First-principles data

We ran GGA-PBEsol on Pt3Cu(10-10) (R-3m, rhombohedral) (4.7 Å thick film) and found that its vacuum work function is 5.69 eV.
We ran HSE on Y3PdAl3Si2(10-10) (P-62m, hexagonal) (17.8 Å thick film) and found that its vacuum work function is 2.85 eV.
When Ni2Ga2Al(11-20) (P-3m1, trigonal) (8.0 Å thick film) is calculated with HSE, the calculated E_gap is 0.00 eV.
We ran r²SCAN on MnFeCo6Ni6 (P-6) and found that its magnetic moment per atom is 1.48 Bohr magnetons per atom.
When a neutral Zn vacancy (site 3 of 5) in La2Zn7Ga (P-4m2) (30-atom cell) is calculated with r²SCAN, the density of states N(E) averaged over approximately EF ± 0.4 eV is 0.541 states/eV per atom.
We ran GGA-PBEsol on MgCd4S5 (I-4m2) and found that its compression modulus is 60 GPa.
We ran r2SCAN+D4 on Cu3AgAl4O8 (R-3m, rhombohedral) and found that its volume per atom is 10.1 A^3/atom.
When vanadium-site Hf in a sheet of V2CdBr6 (1 out of 10) is calculated with r2SCAN+D3(BJ) (remark: doubtful), the total magnetic moment per cell is 25 μB and the maximum site-projected spin moment is 2.712 μB.